DFT results

[DD-RSH-CAM] ordered Hf0.5Zr0.5O2 [P21], Ta_Hf defect, an ordered alloy: Ta–O nearest-neighbour bond length for charge -2 = 2.05 Å, magnitude of the Ta displacement from its lattice site for defect charge -2 = 0.48 Å, Ta–O nearest-neighbour bond length for charge -3 = 1.98 Å, magnitude of the Ta displacement from its lattice site for defect charge -3 = 0.59 Å
[HSE] ferroelectric LiNbO3 [R3c], Ta_i defect (remark: the guest may have taken a host atom's site; this charge state isn't settled): Ta–O nearest-neighbour bond length for charge +5 = 1.92 Å, Ta–O nearest-neighbour bond length for charge +4 = 1.92 Å
[HSE] α-Al2O3 [R-3c], Ta on Al's site: Ta–O nearest-neighbour bond length for charge +2 = 1.90 Å, magnitude of the Ta displacement from its lattice site for defect charge +2 = 0.04 Å, Ta–O nearest-neighbour bond length for charge +1 = 1.91 Å, magnitude of the Ta displacement from its lattice site for defect charge +1 = 0.07 Å, Ta–O nearest-neighbour bond length for charge 0 = 2.01 Å, magnitude of the Ta displacement from its lattice site for defect charge 0 = 0.06 Å
[HSE] alpha-quartz GeO2, Ta_Ge defect: Ta–O nearest-neighbour bond length for charge +1 = 1.83 Å, magnitude of the Ta displacement from its lattice site for defect charge +1 = 0.06 Å, Ta–O nearest-neighbour bond length for charge -1 = 1.87 Å, magnitude of the Ta displacement from its lattice site for defect charge -1 = 0.42 Å
[r²SCAN] hexagonal La2O3 [P-3m1], Ta_La defect: Ta–O nearest-neighbour bond length for charge +2 = 2.02 Å, magnitude of the Ta displacement from its lattice site for defect charge +2 = 0.22 Å, Ta–O nearest-neighbour bond length for charge +1 = 1.96 Å, magnitude of the Ta displacement from its lattice site for defect charge +1 = 0.45 Å, Ta–O nearest-neighbour bond length for charge 0 = 1.94 Å, magnitude of the Ta displacement from its lattice site for defect charge 0 = 0.84 Å
[DD-RSH-CAM] anatase TiO2 [I41/amd], Ta_i defect (remark: this charge state isn't settled): Ta–O nearest-neighbour bond length for charge +5 = 1.84 Å, Ta–O nearest-neighbour bond length for charge +4 = 1.86 Å, Ta–O nearest-neighbour bond length for charge +1 = 1.91 Å
[DD-RSH-CAM] tetragonal PbTiO3 [P4mm], Ta on Pb's site (remark: this charge state isn't settled): Ta–O nearest-neighbour bond length for charge +3 = 2.03 Å, magnitude of the Ta displacement from its lattice site for defect charge +3 = 0.27 Å, Ta–O nearest-neighbour bond length for charge +2 = 2.11 Å, magnitude of the Ta displacement from its lattice site for defect charge +2 = 0.25 Å
[r²SCAN] wurtzite ZnO, Ta_Zn defect: Ta–O nearest-neighbour bond length for charge +3 = 1.87 Å, magnitude of the Ta displacement from its lattice site for defect charge +3 = 0.05 Å
[HSE] B-Nb2O5 [C2/c], Ta_Nb defect (remark: this charge state isn't settled): Ta–O nearest-neighbour bond length for charge +2 = 1.82 Å, magnitude of the Ta displacement from its lattice site for defect charge +2 = 0.17 Å, Ta–O nearest-neighbour bond length for charge 0 = 1.81 Å, magnitude of the Ta displacement from its lattice site for defect charge 0 = 0.03 Å
[HSE] monoclinic HfO2 [P21/c], Ta on Hf's site: Ta–O nearest-neighbour bond length for charge +1 = 1.94 Å, magnitude of the Ta displacement from its lattice site for defect charge +1 = 0.02 Å, Ta–O nearest-neighbour bond length for charge 0 = 2.01 Å, magnitude of the Ta displacement from its lattice site for defect charge 0 = 0.03 Å, Ta–O nearest-neighbour bond length for charge -1 = 2.09 Å, magnitude of the Ta displacement from its lattice site for defect charge -1 = 0.06 Å
[DD-RSH-CAM] bixbyite Y2O3, Ta_Y defect, on the 24d site with 6 O neighbours at a mean 2.28 Å: Ta–O nearest-neighbour bond length for charge +2 = 1.97 Å, magnitude of the Ta displacement from its lattice site for defect charge +2 = 0.04 Å, Ta–O nearest-neighbour bond length for charge +1 = 2.00 Å, magnitude of the Ta displacement from its lattice site for defect charge +1 = 0.04 Å, Ta–O nearest-neighbour bond length for charge 0 = 1.96 Å, magnitude of the Ta displacement from its lattice site for defect charge 0 = 0.55 Å
[HSE] α-TeO2 [P41212], Ta_i defect (remark: this charge state isn't settled): Ta–O nearest-neighbour bond length for charge +5 = 1.86 Å, Ta–O nearest-neighbour bond length for charge +3 = 1.82 Å, Ta–O nearest-neighbour bond length for charge +1 = 1.86 Å
[r²SCAN] Si2ON2 [Cmc21], Ta_Si defect (remark: this charge state isn't settled): Ta–O nearest-neighbour bond length for charge -4 = 1.90 Å, magnitude of the Ta displacement from its lattice site for defect charge -4 = 0.84 Å
[r²SCAN] Y3Al5O12 garnet, Ta_Y defect: Ta–O nearest-neighbour bond length for charge 0 = 2.26 Å, magnitude of the Ta displacement from its lattice site for defect charge 0 = 0.00 Å, Ta–O nearest-neighbour bond length for charge -1 = 2.24 Å, magnitude of the Ta displacement from its lattice site for defect charge -1 = 0.21 Å
[r2SCAN+rVV10] romarchite (SnO), Ta_Sn defect: Ta–O nearest-neighbour bond length for charge +2 = 1.96 Å, magnitude of the Ta displacement from its lattice site for defect charge +2 = 0.30 Å
[DD-RSH-CAM] alpha-Ga2O3, Ta_Ga defect: Ta–O nearest-neighbour bond length for charge +2 = 1.90 Å, magnitude of the Ta displacement from its lattice site for defect charge +2 = 0.02 Å, Ta–O nearest-neighbour bond length for charge +1 = 1.92 Å, magnitude of the Ta displacement from its lattice site for defect charge +1 = 0.05 Å